First-principles data

r²SCAN+U gives BaZnCrF7 [P21/c] a quadrupole coupling size (Zn) of 13.4 MHz, a highest NQR line (Zn) of 3.98 MHz, a field gradient Vzz (Cr) of -1.18 ×10²¹ V/m², a field gradient's asymmetry (Cr) of 0.18, a quadrupole coupling size (Cr) of 4.29 MHz and a highest NQR line (Cr) of 2.16 MHz.
r²SCAN gives La5Ru2Ge [I4/mcm, No. 140] a quadrupole coupling size (Ge) of 10.4 MHz and a highest NQR line (Ge) of 1.73 MHz.
r²SCAN gives Zr3PdPt2Ga2Al [Amm2] a quadrupole coupling size (Ga) of 10.3 MHz, a highest NQR line (Ga) of 5.63 MHz, a field gradient Vzz (Al) of -0.65 ×10²¹ V/m², a field gradient's asymmetry (Al) of 0.85, a quadrupole coupling size (Al) of 2.30 MHz and a highest NQR line (Al) of 0.624 MHz.
r²SCAN predicts that Pd2BiSb [Pbcm, No. 57] has a quadrupole coupling size (Sb) of 49.8 MHz and a highest NQR line (Sb) of 13.8 MHz.
r²SCAN+U predicts that Ba2LaWO6 [C2/m, No. 12] has a quadrupole coupling size (La) of 32.4 MHz, a highest NQR line (La) of 6.51 MHz, a field gradient Vzz (W) of 7.68 ×10²¹ V/m² and a field gradient's asymmetry (W) of 0.32.
r²SCAN gives Cu3VSeS3 [R3m] a quadrupole coupling size (S) of 3.95 MHz and a highest NQR line (S) of 1.97 MHz.
r²SCAN gives ScNiAlN [P4/nmm, No. 129] a quadrupole coupling size (Ni) of 16.9 MHz, a highest NQR line (Ni) of 8.45 MHz, a field gradient Vzz (Al) of -3.60 ×10²¹ V/m², a field gradient's asymmetry (Al) of 0.00, a quadrupole coupling size (Al) of 12.8 MHz and a highest NQR line (Al) of 3.83 MHz.
r²SCAN predicts that CaGeSeO6 [P-31c, No. 163] has a quadrupole coupling size (O) of 8.54 MHz and a highest NQR line (O) of 2.37 MHz.
r²SCAN predicts that LaCrSe3 [Pnma, No. 62] has a quadrupole coupling size (Cr) of 6.25 MHz and a highest NQR line (Cr) of 3.32 MHz.
r²SCAN+rVV10 gives NaU2O2Br6 [Immm, No. 71] a quadrupole coupling size (O) of 1.13 MHz and a highest NQR line (O) of 0.340 MHz.
r²SCAN predicts that Ba2Ni2Au [Immm] has a quadrupole coupling size (Ni) of 18.0 MHz and a highest NQR line (Ni) of 9.49 MHz.
r²SCAN predicts that RbBa2SbO5 [Immm, No. 71] has a quadrupole coupling size (Ba) of 57.4 MHz, a highest NQR line (Ba) of 32.2 MHz, a field gradient Vzz (Sb) of 17.5 ×10²¹ V/m², a field gradient's asymmetry (Sb) of 0.29, a quadrupole coupling size (Sb) of 229 MHz and a highest NQR line (Sb) of 67.7 MHz.
r²SCAN predicts that Sr2Pt4InAl3 [P-4m2, No. 115] has a quadrupole coupling size (In) of 25.6 MHz and a highest NQR line (In) of 4.27 MHz.
r²SCAN gives HfNbMn [Imma] a quadrupole coupling size (Nb) of 58.7 MHz, a highest NQR line (Nb) of 9.60 MHz, a field gradient Vzz (Mn) of 1.62 ×10²¹ V/m², a field gradient's asymmetry (Mn) of 0.52, a quadrupole coupling size (Mn) of 12.9 MHz and a highest NQR line (Mn) of 3.70 MHz.
r²SCAN+rVV10 gives InSBr [P21/c, No. 14] a quadrupole coupling size (S) of 10.4 MHz, a highest NQR line (S) of 5.39 MHz, a field gradient Vzz (Br) of -8.47 ×10²¹ V/m², a field gradient's asymmetry (Br) of 0.59, a quadrupole coupling size (Br) of 63.2 MHz and a highest NQR line (Br) of 33.4 MHz.
r²SCAN+rVV10 gives RbBiH2F8 [P-1, No. 2] a quadrupole coupling size (Bi) of 207 MHz, a highest NQR line (Bi) of 34.1 MHz, a field gradient Vzz (H) of 3.65 ×10²¹ V/m², a field gradient's asymmetry (H) of 0.01, a quadrupole coupling size (H) of 0.252 MHz and a highest NQR line (H) of 0.190 MHz.